At the HSE06 on r2SCAN geometries level, an O atom (bonded to 1 Ga and 3 Zn; 3.34 Å from the defect) at an O vacancy holding one H (charge -1; as H on metal; the missing O was bonded to 3 In and 1 Ga; nearest metals Zn at 1.4 Å, In at 1.8 Å, In at 2.3 Å, Ga at 3.0 Å and Ga at 3.5 Å) in reduced-density amorphous InGaZnO4 (ρ = 5.53 g cm⁻³) (remark: such values missed their lab check; a learned potential made the glass; metals trap two of the electrons, and in HSE06 such forms are almost never as stable as charge +1; includes a lasting rearrangement of the glass) shows a nuclear quadrupole coupling constant C_Q of ¹⁷O of 2.94 MHz.